β-gallium monoselenide (space group P6₃/mmc, No. 194), sheet, 1 layer by HSE06@PBE → electron affinity χ 3.36 eV [observed: GaSe (phase not stated): electron affinity = 3.35 eV]